We ran r²SCAN+rVV10 on Sr-site co-substituted SrTiO₃ perovskite (1 Bi + 1 Na, 8-f.u. cell) (space group P1, fully optimized lattice, most stable atomic arrangement found) (remark: not checked against measurements; functionals give different space groups) and found that its normalized projection of the VBM onto O atoms is 0.98 and its proportion of the conduction band edge derived from titanium states is 0.94.